First-principles data

compound; symmetry; method; result
MgRuGe4; I4/mcm; r2SCAN; "reflectance at a wavelength of 450 nm 57 %; reflectance at a wavelength of 550 nm 55 %; reflectance at a wavelength of 633 nm 58 %; reflectance at a wavelength of 650 nm 58 %"
Hf3Mn2Ga6; Pmmn; r2SCAN; "stiffness coefficient c44 61.6 GPa; stiffness coefficient c55 74.2 GPa; stiffness coefficient c66 77.7 GPa"